Calculated properties

- ordered AlP0.5As0.5 in R3m, uniaxial [0001] strain of -1.5%: GGA-PBE reciprocal of the direction-averaged inverse hole effective mass 0.284 m_0, strain energy per atom 2.270 meV atom⁻¹, applied uniaxial stress (σ > 0 for tension) -2.092 GPa
- GeO8SnTi2 in P3, at 6 GPa: r2SCAN meta-GGA reciprocal of the direction-averaged inverse hole effective mass 2.869 m_0
- CaIPZn in R3m: r2SCAN meta-GGA (remark: doubtful) reciprocal of the direction-averaged inverse hole effective mass 0.313 m_0
- BaCaO4Ti in I4mm: LDA+U reciprocal of the direction-averaged inverse hole effective mass 1.361 m_0
- B7N8Sc in Cm, uniaxially strained by +3% along [010], zero transverse strain: PBE+D3(BJ) (remark: doubtful) reciprocal of the direction-averaged inverse hole effective mass 1.982 m_0
- ordered Ga0.5Al0.5N in Pm, +2.4% (010) biaxial strain, out-of-plane dimension fixed: GGA-PBEsol reciprocal of the direction-averaged inverse hole effective mass 0.598 m_0, strain energy per atom 17.30 meV atom⁻¹, average in-plane stress (σxx + σyy)/2 (tensile > 0) 10.27 GPa
- YAl2N3 in P-3m1: GGA-PBE reciprocal of the direction-averaged inverse hole effective mass 0.425 m_0
- MgS4SeZn4 in R3m, +2.4% (0001) biaxial strain, out-of-plane dimension fixed: GGA-PBEsol reciprocal of the direction-averaged inverse hole effective mass 0.412 m_0, strain energy per atom 11.12 meV atom⁻¹, average in-plane stress (σxx + σyy)/2 (tensile > 0) 3.619 GPa
- KN3 (potassium azide) in P4/mmm: GGA-PBEsol reciprocal of the direction-averaged inverse hole effective mass 1.958 m_0, elastic modulus C11 39.48 GPa, elastic modulus C12 5.55 GPa, elastic modulus C13 10.66 GPa, elastic modulus C33 91.07 GPa
- ZrS2 (zirconium(IV) sulfide) in P21/c, uniaxial [001] strain of +1.5%: GFN1-xTB (tight binding) reciprocal of the direction-averaged inverse hole effective mass 0.729 m_0, strain energy per atom 0.710 meV atom⁻¹, applied uniaxial stress (σ > 0 for tension) 0.761 GPa
- GeF2 (germanium difluoride) in P212121, -0.5% biaxial strain parallel to (100): rev-vdW-DF2 reciprocal of the direction-averaged inverse hole effective mass 2.422 m_0, strain energy per atom 0.158 meV atom⁻¹, average in-plane stress (σxx + σyy)/2 (tensile > 0) -0.145 GPa
- K2TaSbO6 in Fm-3m: GGA-PBEsol (remark: doubtful) reciprocal of the direction-averaged inverse hole effective mass 1.327 m_0
- AlBN2 in P-3m1, at 4.5 GPa: PBEsol+D3 reciprocal of the direction-averaged inverse hole effective mass 2.232 m_0
- GeO8Si2Zr in I-4m2: GGA-PBEsol reciprocal of the direction-averaged inverse hole effective mass 1.988 m_0
- Cu4Ga3InO8 in P-3m1, under +2.25% shear between [11-20] and [0001]: GGA-PBEsol (remark: doubtful) reciprocal of the direction-averaged inverse hole effective mass 3.189 m_0
- AlVO4 (aluminium vanadate) in P-421m: GGA-PBEsol reciprocal of the direction-averaged inverse hole effective mass 2.675 m_0